Calculated properties

## manganese cobalt iron oxide MnCoFe$_4$O$_8$ [F-43m]
GGA-PBEsol results
remark: doubtful: it includes the strain energy of another functional's geometry
formation energy referenced to the Fd-3m phases of CoFe$_2$O$_4$ and MnFe$_2$O$_4$: -36.06 meV/atom